First-principles data

copper dialuminide (I4/mcm), phosphorus-on-copper substitution | RPBE + defect scattering theory (remark: not checked against measurements) | isotropic average of the dilute-limit defect resistivity per at.%: 5.03 μΩ cm per at.%
the reaction Al(N(CH3)2)3F* → Al(N(CH3)2)3* + F* on Al-terminated RuAl(100) | harmonic transition-state theory on rev-vdW-DF2 (remark: this method missed its lab check on barriers) | log10 kf(200 °C) in s⁻¹: 8.3 | log10 kf(300 °C) in s⁻¹: 9.3 | log10 kf(400 °C) in s⁻¹: 9.9 | log10 of the reverse rate coefficient in s⁻¹ per surface site at 300 °C, for unit coverages of the reacting species: 9.6
quartz (silica) (P3₂21), magnesium-on-silicon substitution, in its lowest form at each charge | DD-r²SCAN (remark: not checked against measurements) | defect relaxation volume in charge state -2 at EF = E_VBM: 15.0 Å^3 | defect relaxation volume in charge state -2 at EF = E_CBM: -26.3 Å^3 | dΔE_f/dε for (001) in-plane biaxial strain (positive in tension), q = -2, εF = 0 at the VBM: -79 meV/% | dE_f/dε for uniaxial stress ∥ [100] (ε > 0 in tension, q = -2, EF = E_VBM, min. over orientations): -51 meV/% | upper limit over orientations of the formation energy vs. tensile strain slope, uniaxial stress along [100], charge -2, Fermi energy at the valence band edge: 1 meV/%
the gas-phase reaction MoO2Br2 + SiH(OSiH3)3 → MoH(O)2Br + SiBr(OSiH3)3, second reactant: a molecular model of a hydride; surface modeled: silica | transition-state theory with Eckart tunneling on PBE0-D3(BJ)//ωB97X-D3(BJ) (remark: not checked against measurements) | log10(k∞/cm³ molecule⁻¹ s⁻¹) at 100 °C: -29.0 | log10(k∞/cm³ molecule⁻¹ s⁻¹) at 200 °C: -26.2 | log10(k∞/cm³ molecule⁻¹ s⁻¹) at 300 °C: -24.4 | log10(k∞/cm³ molecule⁻¹ s⁻¹) at 400 °C: -23.2
dissociative electron ionisation of an isolated ScCl₃(OH₂) molecule giving neutral ScCl₂(OH₂), Cl⁺ and 2 outgoing electrons | ωB97M-V//ωB97X-D3(BJ) (remark: not checked against measurements) | Eth (thermochemical, 0 K): 18.11 eV
PBr + O⁻ channel of DEA to gaseous POBr | r²SCAN-D4//ωB97X-D3(BJ) (remark: not checked against measurements) | Eth (thermochemical, 0 K): 4.88 eV
amorphous indium gallium zinc oxide (In:Ga:Zn = 1:3:6 in atomic ratio) with interstitial oxygen, at a site where it rests at charge 0 as a peroxide ion, with O bonded to Zn at 2.04 Å, In at 2.27 Å, Zn at 2.34 Å, and O bonded to Zn at 1.99 Å, Zn at 2.12 Å | DD-PBE0 (remark: a learned potential made the glass; not checked against measurements, and a related check on crystals missed; a single hole may be bound too weakly; one site in one model) | (0/−) acceptor level below the conduction band: 1.31 eV | (−/2−) double acceptor level below the conduction band: 1.74 eV | acceptor ionization energy (0/−): 2.29 eV | (−/2−) double acceptor level above the valence band: 1.86 eV
low-density non-crystalline InGaZnO₄ (mass density 5.53 g/cm³), Ga atom (bonded to 5 O; 3.74 Å from the defect) at an O vacancy (charge 0; the missing O was bonded to 2 In and 1 Ga; nearest metals Ga at 1.2 Å, In at 1.8 Å, In at 2.6 Å, Ga at 3.3 Å and Zn at 3.6 Å) | HSE06 on r²SCAN geometries (remark: such values missed their lab check; a learned potential made the glass; the sign means little, as η is near 1) | C_Q(⁷¹Ga): 7.8 MHz
polar Pca2₁ Hf₀.₅Zr₀.₅O₂ containing Y on 6.25% of cation sites together with compensating O-site vacancies on 1.56% of O sites, clamped to the polar phase's (111) plane at +2% biaxial strain, in its own lowest orientation, one quasi-random Hf15Zr15Y2O63 cell | r²SCAN (remark: not checked against measurements) | short lattice constant of the pseudocubic cell: 5.111 Å | pseudocubic lattice parameter bpc, with apc ≤ bpc ≤ cpc: 5.139 Å | longest pseudocubic lattice parameter: 5.319 Å
zinc blende AlN doped with 4.17% La on the cation sites, stress-free, one quasi-random Al46La2N48 cell | HSE06 on r²SCAN+rVV10 geometries (remark: this method missed its lab check) | calculated bandgap energy (counting any defect levels): 4.06 eV
clean AlAs(110) surface, neutral Zn atom on Al's site, 1.36 nm² cell | r²SCAN+rVV10 | average distance from the zinc atom in the uppermost atomic layer to the host atoms bonded to it: 2.41 Å | average Zn–host bond length for Zn in the second atomic layer: 2.46 Å | average bond distance ⟨r⟩ to the surrounding host atoms for Zn in the third atomic plane: 2.46 Å | mean length of the Zn atom's bonds to the host (in the fourth atomic layer): 2.45 Å | average Zn–host bond length for Zn in the sixth atomic layer: 2.45 Å
TiC (Fm-3m), randomly placed C vacancies, 2.9 per 100 lattice sites, or 6% of the C sites, atoms at rest, averaged over directions | r²SCAN + Kubo-Greenwood on PBEsol geometries (remark: not checked against measurements; the cells have too few levels near the Fermi level for a sure extrapolation) | ρ_res: 177 μΩ·cm | residual resistivity per unit defect concentration: 61 μΩ cm per % of sites
the (-113) twin boundary in monoclinic HfO2 | r²SCAN (remark: may depend on the cell's size) | largest interstitial void radius, measured to the nearest nucleus: 2.27 Å
clean TiO₂ anatase (101), ordered monolayer of the phosphonic acid C8H19O3P (R-PO(OH)2 → RPO3H* + H*, R = octyl, H* on a surface anion), 2.58 molecules per nm², 1 per cell | rev-vdW-DF2 (remark: this kind of calculation missed its lab check; such changes were mostly too negative) | work function change upon coating (vacuum level shift, no band bending): -1.35 eV
germanium (Fd3̄m), in tension along [100], other stresses relaxed | r²SCAN | strain perpendicular to both the pulling direction and [010] at 15% axial extension: -2.5 % | strain perpendicular to both the pulling direction and [010] at 17.5% axial extension: -2.8 % | strain perpendicular to both the pulling direction and [010] at 20% axial extension: -3.2 % | strain perpendicular to both the pulling direction and [010] at 22.5% axial extension: -3.5 % | strain perpendicular to both the pulling direction and [010] at 25% axial extension: -3.9 % | strain perpendicular to both the pulling direction and [010] at 27.5% axial extension: -4.4 %
Pca2₁ HfO₂ with 18.8% Ce on the cation sites, stress-free, one quasi-random Hf26Ce6O64 cell | r²SCAN | average low-frequency dielectric constant at constant strain: 26.0 | static relative permittivity εr along the long axis a at constant strain: 22.4 | constant-strain static dielectric constant, b-axis component: 27.1 | static dielectric constant along the polar c axis at fixed strain: 28.5
reaction CH₃N(CH)CH₃(a) → CH₃N(CH)CH₂(a) + H(a) on δ-Ni₂Si(100), Ni termination, b < a < c axis convention | harmonic transition-state theory on rev-vdW-DF2 (remark: this method missed its lab check on barriers) | log10 kf(200 °C) in s⁻¹: 6.3 | log10 kf(300 °C) in s⁻¹: 7.3 | log10 kf(400 °C) in s⁻¹: 8.0 | log10 of the reverse rate coefficient in s⁻¹ per surface site at 300 °C, for unit coverages of the reacting species: 8.3
amorphous indium gallium zinc oxide with an atomic ratio of In:Ga:Zn = 4:1:1, Zn atom (neighbours O at 1.90, 1.96, 2.02 and 2.08 Å; nearest metal Ga at 2.93 Å; 3.48 Å from the defect) at interstitial H (charge +1; as a hydroxyl; nearest metals Zn at 2.3 Å, In at 2.6 Å, Ga at 2.7 Å, In at 2.7 Å and In at 2.9 Å) | HSE06 on r²SCAN geometries (remark: such values missed their lab check; a learned potential made the glass; includes a lasting rearrangement of the glass) | ⁶⁷Zn quadrupolar coupling constant C_Q: -25.0 MHz | η (EFG): 0.16
the reaction Ru(tmm)(CO)3* → Ru(CH2C(CH)CH2)(CO)3* + H* on Ru(0001) precovered with 3.1 tmm per nm², 1.59 nm² cell, tmm: trimethylenemethane | optB88-vdW//rev-vdW-DF2 (remark: the same calculation in rev-vdW-DF2 missed its lab check on clean surfaces' barriers) | reaction barrier measured from the adsorbed reactant: 1.50 eV | transition-state energy relative to the gas-phase reactant: 0.84 eV
the gas-phase dissociation TiHF⁺ → TiH + F⁺ | ωB97M-V//ωB97X-D3(BJ) (remark: not checked against measurements) | energy of dissociation at 0 K: 16.15 eV
isolated Ru adatom on O-covered W(110) (0.5 ML O in threefold hollows, 2×1 structure) | r²SCAN+rVV10 (remark: this method missed its lab check on metal adatoms; one such structure, met by chance) | adsorption energy from the free atom, once it has entered or rearranged the surface: -5.441 eV
zinc-blende InP (F-43m), Fe on In's site | r²SCAN+rVV10 | no. of unpaired e⁻ (charge 0): 5 | no. of unpaired e⁻ (charge -1): 4 | μ_Fe in the PAW sphere at defect charge state q = 0: 3.58 μ_B | μ_Fe in the PAW sphere at defect charge state q = -1: 3.28 μ_B
gallium nitride, rhenium-on-gallium substitution, net spin 1 μB at charge +1 and 0 μB at charge 0 | HSE | (+/0) donor level above the valence band: 2.87 eV | donor ionization energy (+/0): 0.35 eV
bond scission of adsorbed CH₃CH(CH₃)OH that gives CH₃CH(CH₃)O* and H* on copper (111) | optB88-vdW//rev-vdW-DF2 (remark: not checked against measurements) | surface reaction energy ΔE, each adsorbate in its own cell: -0.12 eV